Simulation summary

According to LDA on PBEsol geometries, silicon atoms randomly occupying aluminum lattice sites in nickel monoaluminide (Pm-3m) (Al-site fraction 24%, overall site fraction 11.8/100) has an electronic density of states at the Fermi energy, N(EF) of 0.33 states/(eV atom).
At the r2SCAN on PBEsol geometries level, randomly placed Mg atoms on Rh sites in Rh (Fm-3m) (5.8 per 100 lattice sites) shows an electronic density of states at the Fermi energy, N(EF) of 1.1 states/(eV atom).
At the RPBE on rescaled r2SCAN geometries level, an unsupported (101) film with a thickness of 1.13 nm, made of ditungsten nitride (I4_1/amd) (slab of 18 atomic layers with two tungsten-terminated surfaces, each cleaved 0.94 Å above the subsurface N/W layer) (remark: functionals differ widely on its moments) shows an electronic density of states at the Fermi energy, N(EF) of 0.564 states/(eV atom).
At the r²SCAN level, an unsupported (111) film with a thickness of 1.09 nm, made of triniobium aluminide (Pm-3n) (15 atomic planes, top and bottom surfaces terminated by aluminum) shows an electronic density of states at the Fermi energy, N(EF) of 0.803 states/(eV atom).
According to RPBE on rescaled r2SCAN geometries, a free-standing 2.15 nm diameter [110] nanowire of Ir (Fm-3m) (69 atoms per repeat) has an electronic density of states at the Fermi energy, N(EF) of 1.30 states/(eV atom).
According to r2SCAN on PBEsol geometries, chemical (antisite) disorder in ruthenium aluminide (Pm-3m) (degree of long-range order 0.00 on a scale from 0 (random) to 1 (ordered), ferromagnetic initial guess) (remark: a cell changed shape, which a film might not allow; it may no longer have this structure; this functional tends to overestimate metals' moments; relaxed without spin) has an electronic density of states at the Fermi energy, N(EF) of 0.61 states/(eV atom) and an E − E_perfect per atom of 0.360 eV per atom.
According to PBEsol on rescaled r2SCAN geometries, a free-standing 0.87 nm diameter [100] nanowire of Ru2Si (Pnma) (24 atoms per repeat, as Ru16Si8) (remark: partly reconstructed from the ideal cut) has an electronic density of states at the Fermi energy, N(EF) of 0.664 states/(eV atom).
At the PBEsol on rescaled r2SCAN geometries level, a free-standing 1.87 nm thick (01-11) film of Ta2N (P-3m1) (24 atomic layers, both faces Ta-terminated and cut 0.18 Å above the next N layer) shows an electronic density of states at the Fermi energy, N(EF) of 0.594 states/(eV atom).
At the PBEsol + non-self-consistent spin-orbit coupling on rescaled r2SCAN geometries level, a free-standing 1.22 nm thick (100) film of PtAl (P213) (10 atomic layers, both faces Al/Pt-terminated and cut 0.92 Å above the next Al/Pt layer, with 4.2 O atoms/nm² adsorbed in an ordered layer on the top face) shows a density of states at the Fermi energy per conductor atom of 0.240 states/(eV atom).
According to r2SCAN on PBEsol geometries, titanium atoms randomly occupying molybdenum lattice sites in molybdenum (Im-3m) (N_defects/N_sites = 12.0/100) has an electronic density of states at the Fermi energy, N(EF) of 0.50 states/(eV atom).
According to LDA on PBEsol geometries, cobalt atoms randomly occupying silicon lattice sites in cobalt disilicide (Fm-3m) (defect site fraction 2.9/100 overall, 4% on Si sites, spin-polarized with FM initial guess) has an electronic density of states at the Fermi energy, N(EF) of 0.41 states/(eV atom).
At the PBEsol on rescaled r2SCAN geometries level, an unsupported (0001) film with a thickness of 0.7 nm, made of titanium (P6_3/mmc) (number of atomic layers N = 3) (remark: functionals differ widely on its moments) shows an electronic density of states at the Fermi energy, N(EF) of 1.59 states/(eV atom).
According to LDA on PBEsol geometries, nickel atoms randomly occupying copper lattice sites in copper dialuminide (I4/mcm) (Cu-site fraction 19%, overall site fraction 6.2/100) has an electronic density of states at the Fermi energy, N(EF) of 0.38 states/(eV atom).
At the PBEsol level, aluminum atoms randomly occupying nickel lattice sites in trinickel aluminide (Pm-3m) (defect site fraction 2.9/100 overall, 4% on Ni sites, spin-polarized with FM initial guess) (remark: any ferromagnetism of this host is weak, and may not be real) shows an electronic density of states at the Fermi energy, N(EF) of 0.89 states/(eV atom).
According to PBEsol, randomly placed Si atoms on Fe sites in FeSi2 (P4/mmm) (6.2 per 100 lattice sites, or 19% of the Fe sites, begun with parallel moments) (remark: a cell changed shape, which a film might not allow) has an electronic density of states at the Fermi energy, N(EF) of 0.38 states/(eV atom).
At the PBEsol + non-self-consistent spin-orbit coupling on rescaled r2SCAN geometries level, a free-standing [100] NW (diameter 0.94 nm) of rhodium silicide (Pnma) (modeled as a periodic Rh14Si14 cell of 28 atoms) (remark: partly reconstructed from the ideal cut) shows an electronic density of states at the Fermi energy, N(EF) of 0.433 states/(eV atom).
At the PBEsol + non-self-consistent spin-orbit coupling on rescaled r2SCAN geometries level, an unsupported (0001) film with a thickness of 1.08 nm, made of osmium (P6_3/mmc) (5-atomic-layer slab, ordered O adsorption on the top side at a coverage of 7.7 × 10¹⁴ atoms/cm²) shows a density of states at the Fermi energy per conductor atom of 0.806 states/(eV atom).
According to LDA on PBEsol geometries, randomly placed Mg atoms on W sites in W (Im-3m) (12.0 per 100 lattice sites) has an electronic density of states at the Fermi energy, N(EF) of 0.51 states/(eV atom).
According to RPBE on rescaled r2SCAN geometries, a free-standing 0.46 nm thick (10-10) film of Al3Ir (P63/mmc) (4 atomic layers, both faces Al-terminated) (remark: partly reconstructed from the ideal cut) has an electronic density of states at the Fermi energy, N(EF) of 0.433 states/(eV atom).
According to RPBE on rescaled r2SCAN geometries, an unsupported (112) film with a thickness of 1.09 nm, made of niobium phosphide (I4_1md) (non-symmetric slab, 10 layers of atoms, niobium-terminated upper face decorated with ordered fluorine adatoms at an areal density of 3.4 nm⁻²) (remark: functionals differ widely on its moments) has a density of states at the Fermi energy per conductor atom of 0.514 states/(eV atom).
At the RPBE on rescaled r2SCAN geometries level, an unsupported (10-11) film with a thickness of 0.42 nm, made of rhenium (P6_3/mmc) (atomic layers: 4, termination: Re (both surfaces), as-cut outer layer spacing: 0.35 Å) shows an electronic density of states at the Fermi energy, N(EF) of 1.25 states/(eV atom).